Simulation summary

Within ωB97M-V//r2SCAN+rVV10, the reaction O-H* + Ta(NMe2)5 → O-Ta(NMe2)4* + HNMe2 (first ligand exchange) on alpha-cristobalite SiO₂ (101) surface, single silanol coverage 4.9 /nm² (slab model with a 1.63 nm² lateral cell) (remark: r2SCAN+rVV10 missed its lab check on barriers; a lower path may exist; the saddle may be that of another motion) is found to have an activation energy from an intermediate of 0.12 eV, a relative energy of the transition state (zero = separated reactants) of -0.82 eV, a reverse activation barrier measured from the adsorbed final state of 1.24 eV and an overall activation energy, largest rise from any state to a later one, with desorption included of 0.84 eV.
The reaction BCl3 → BCl2* + Cl* on Si(100)-(2×1):H with one H per dimer atom (1.18 nm² of surface per supercell) was studied in r2SCAN+rVV10 (remark: this method missed its lab check on barriers), where its ΔE‡ (from the adsorbed state) equals 1.90 eV and its ΔE_TS (vs. separated reactants) equals 1.64 eV.